First-principles data

crystal; space group; method; remark; ΔH_mix from the Im-3m end members Li and Na [meV per atom]
NaLi5; P-3m1; LAK; doubtful: it includes the strain energy of another functional's geometry; 26.74